Q: What does optB88-vdW//rev-vdW-DF2 give for the dissociation of adsorbed H2O2 into 2 adsorbed OH on Ir(111) with 2.9 preadsorbed CH2CHCH2 per nm² (1.03 nm² cell) (remark: the same calculation in rev-vdW-DF2 missed its lab check on clean surfaces' barriers)?
A: The activation barrier relative to the adsorbed reactant is 0.11 eV and the transition-state energy relative to the separately adsorbed products is 2.73 eV.

Task: estimate the rev-vdW-DF2 result for the reaction Mo((CH3)3CN)2(N(CH3)2)2* → Mo(CH3C(CH2)(CH3)N)((CH3)3CN)(N(CH3)2)2* + H* on Mo(110) precovered with 2.3 (CH3)3CN per nm² (1.75 nm² cell) (remark: this method missed its lab check on clean surfaces' barriers).
Answer: activation barrier relative to the adsorbed reactant 0.72 eV

Task: estimate the optB88-vdW//rev-vdW-DF2 result for adsorbed CH3OH splitting into adsorbed CH3 and OH on Ru(10-15) predosed with 1.8 (Cp) per nm² (1.69 nm² cell) (remark: the same calculation in rev-vdW-DF2 missed its lab check on clean surfaces' barriers).
Answer: activation barrier relative to the adsorbed reactant 1.41 eV, transition-state energy relative to the separately adsorbed products 2.96 eV and apparent activation energy relative to the gas-phase reactant 0.55 eV

Task: estimate the RPBE//rev-vdW-DF2 result for the reaction RhH(PF3)4* → Rh(PF3)4* + H* on Rh(111) precovered with 7.6 O per nm² (1.57 nm² cell) (remark: an adsorbed state may be short-lived; it may split as it lands; the layer has a lower arrangement that the search missed; the search may have missed a lower arrangement of the layer; the reactant is unbound in this method, so this means little).
Answer: activation barrier relative to the adsorbed reactant 1.64 eV

Task: estimate the RPBE//rev-vdW-DF2 result for the reaction Si3H8* → SiH3SiH2SiH2* + H* on Si-terminated CoSi2(111) precovered with 9.0 Cl per nm² (1.12 nm² cell) (remark: the surface itself rearranges; the layer rearranges into a higher form than its reference, and a lower one may exist; may include a further rebuilding of the surface; a lower path may have been missed; the reactant is unbound in this method, so this means little).
Answer: activation barrier relative to the adsorbed reactant 3.01 eV

Q: What does RPBE//rev-vdW-DF2 give for the reaction Si3H8* → SiH3SiHSiH3* + H* on Si-terminated PtSi(011) (axes b < a < c) precovered with 3.8 CH3 per nm² (1.58 nm² cell) (remark: the reactant is unbound in this method, so this means little)?
A: The activation barrier relative to the adsorbed reactant is 0.35 eV.

Task: estimate the RPBE//rev-vdW-DF2 result for the reaction Ta(CH3O)5(NH2)* → Ta(CH3O)5* + NH2* on N-terminated ε-TaN(10-11).
Answer: activation barrier relative to the adsorbed reactant 0.31 eV